Calculated properties

Within B3LYP-D4/C-PCM, TS1 for Al–O cleavage by H₃PO₄ in the Al₂O₃ cluster model AlCl₂(H₂O)-OAl(OH)₂(H₂O) in aqueous solution (3 further explicit waters, etchant at 1 mol/L, a path on which the metal first binds the new group; at this point: Al-O forms) is found to have a Al-O distance (bond to the leaving group) of 1.793 Å, a magnitude of the imaginary frequency of 109 cm-1, a Al-O distance (forming bond) of 2.625 Å and an angle between the forming bond and the bond to the leaving group of 78 degrees.